Simulation summary

triclinic Cu₈O₂₃Sr₁₆ [P-1, no. 2]
functional: r2SCAN+U
Cu–O nearest-neighbor distance: 1.90 Å
Sr–O nearest-neighbor distance: 2.46 Å

hexagonal Ga₃PdZr₂ [P6₃/mmc, no. 194]
functional: r²SCAN
J_s: 0.18 T
spin polarisation P(E_F): -30 %